First-principles data

cubic Ag3InZrTe4 (#215) by r²SCAN+rVV10 -> average net Bader charge per Ag atom 0.11 e, average net Bader charge per In atom 0.59 e, average net Bader charge per Zr atom 1.62 e, average net Bader charge per Te atom -0.63 e
monoclinic CrPtGa (#8) by r2SCAN meta-GGA -> G 62.5 GPa, Young's modulus E 164 GPa, Poisson ratio (ν) 0.32, crystal density 12 g/cm³, bulk modulus 146 GPa, universal anisotropy factor AU 0.77
monoclinic Rb2PoS3 (#14) by r²SCAN+rVV10 -> V/N 34.2 A^3/atom
orthorhombic B3N3H6Cl6 (#62) by r²SCAN+rVV10 -> Bader volume averaged over B sites 1.9 Å3, Bader volume averaged over N sites 12.2 Å3, Bader volume averaged over H sites 3.3 Å3, Bader volume averaged over Cl sites 30.6 Å3